crystal, space group, functional, average Bader charge of Mo [e], average Bader charge of Si [e]
MoSi2, I4/mmm, r2SCAN, 0.13, -0.07